r²SCAN+rVV10 gives a single W adatom on two layers of pseudomorphic Mo on W(110) (remark: not checked against measurements; the added element's arrangement is assumed) a surface migration energy by the hopping mechanism, easiest direction of 0.741 eV.
transition-state theory on rev-vdW-DF2//r²SCAN+rVV10 (no better than guessing on published processes) predicts that the initial uptake of Hf(NO3)4 after the inhibitor aniline (100 Pa; a layer with a one-molecule gap in each cell wherever it stays) on bare W(110) against amorphous Si3N4 having 4.3 NH2 and 4.3 NH sites per nm² (precursor at 10 Pa) (remark: this method missed its lab check on sticking probabilities; first steps on ideal surfaces, not a film's selectivity; one patch of a glass that a learned potential made; the slab has a lower form; this approach missed its lab check on selectivity; uptake on Si3N4 may be too high; uptake on W(110) may be too high) has a base-10 logarithm of the uptake rate on W(110) relative to Si3N4 at 250 °C of 2.7 and a base-10 logarithm of the uptake rate on W(110) relative to Si3N4 at 350 °C of 3.4.
ωB97M-V//ωB97X-D3(BJ) gives the gas-phase H-loss channel [SiHFI2]⁺ → [SiFI2]⁺ + H (remark: not checked against measurements) a dissociation energy D_0 of 1.73 eV.
r²SCAN+rVV10 gives TiO2 (rutile phase, 8-f.u. supercell, 1 Ti replaced with Si) ((101) film clamped to the lattice of MoO2, space group P1) (remark: not checked against measurements) an ECoN(Si) of 5, a max. Si displacement from ideal site of 0.33 Å and a max. O displacement from ideal site of 0.27 Å.
DFT (r2SCAN) gives wurtzite-type GaN with lithium substituted on 4.17% and phosphorus on 4.17% of the cation sites (stress-free, one quasi-random Ga44Li2P2N48 cell) (remark: the same calculation in r2SCAN+rVV10 missed its lab check) an ion-clamped dielectric constant perpendicular to c of 5.33 and an out-of-plane optical dielectric constant (parallel to c) of 5.48.
transition-state theory on ωB97M-V//r²SCAN+rVV10 predicts that the reaction N-AlMe2* + NH3 → N-AlMe(NH2)* + CH4 (co-reactant's ligand exchange; following N-H* + AlMe3 → N-AlMe2* + CH4; the grafted Al is bonded to one N and two NH2 of the surface) on NH2/NH-terminated β-Si3N4(0001) (6.0 NH2 nm⁻², 6.0 NH nm⁻²) (1.50 nm² cell) (remark: r2SCAN+rVV10 missed its lab check on barriers) has a base-10 logarithm of the per-site rate (s⁻¹, per free site) of barrier crossing from the gas at 1 Torr and 100 °C of -17.0, a base-10 logarithm of the per-site rate (s⁻¹, per free site) of barrier crossing from the gas at 1 Torr and 200 °C of -13.0, a base-10 logarithm of the per-site rate (s⁻¹, per free site) of barrier crossing from the gas at 1 Torr and 300 °C of -10.3, a base-10 logarithm of the per-site rate (s⁻¹, per free site) of barrier crossing from the gas at 1 Torr and 400 °C of -8.4, a log10 k_ads→TS (k in s⁻¹) at 100 °C of -11.1 and a log10 k_ads→TS (k in s⁻¹) at 200 °C of -6.2.
rev-vdW-DF2//r²SCAN+rVV10 gives the reaction Al* + F* + HCl(g) → AlCl* + HF(g) at a top Al atom (originally bonded to 3 O and 3 F) on fluorinated α-Al2O3(0001), with 15.3 F per nm² (1.37 nm² cell) (remark: not checked against measurements) a ΔE_rxn for the ligand-uptake step of 1.10 eV.
ωB97X-D3(BJ) predicts that the transition state for HCl + cyclo[OSiH2OSiH2OSiH2OSiH2] → HOSiH2OSiH2OSiH2OSiH2Cl in the gas phase (singlet path; second reactant: a molecular model of a siloxane ring of four Si; surface modeled: silica) has an interatomic distance R(Si-Cl) of the incipient bond of 2.53 Å and a Mayer bond order of the forming Si-Cl bond of 0.54.
r²SCAN+rVV10 gives HfCl4 adsorbed on disordered RuO2 layer on Ru(0001), with 3.8 OH per nm² (a model of ruthenium's native oxide) (1.57 nm² cell) (remark: not checked against measurements; includes a change of the surface's moments; one patch of a glass that a learned potential made) a non-dissociative adsorption energy (negative if bound) of -2.47 eV.
DFT (PBEsol) gives interstitial magnesium (Mg_i) diffusion in wurtzite ZnO (path: the lowest for long-range travel within one plane, charge +2) (remark: a rival form or path lies close; not checked against measurements) an activation volume for migration (positive when the barrier increases with pressure) of 1.9 Å^3, a ∂Em/∂ε_biax in the (001) plane, tensile strain positive of -5 meV/%, a lowest (signed) strain coefficient of the migration energy among orientations, under uniaxial tension along [100] of -15 meV/% and a (∂Em/∂ε)_max over orientations, uniaxial stress along [100], tension positive of 16 meV/%.
r²SCAN-D4//PBE0-D3(BJ) predicts that the gas-phase reaction CuCp(C2Me2) → CuCp + butyne (C2Me2: 2-butyne, butyne: 2-butyne) (remark: this method missed its lab check) has a reaction enthalpy for bond cleavage at 298 K of 208.3 kJ mol⁻¹.
PBEsol on HSE06 geometries gives a V_In center in c-In2O3 (charge 0, spin 1/2, on the In site with 6 O at a mean 2.19 Å, about C2 symmetry, nucleus: In with 5 O at 2.05 to 2.21 Å, 3.16 Å from the atom with the most spin, mean of 2 alike) (remark: the isotropic part lacks core polarization) an isotropic part of the ¹¹⁵In hyperfine interaction of -8.10 MHz and a ¹¹⁵In anisotropic HF coupling A_aniso (A∥ = A_iso + 2A_aniso) of 0.31 MHz.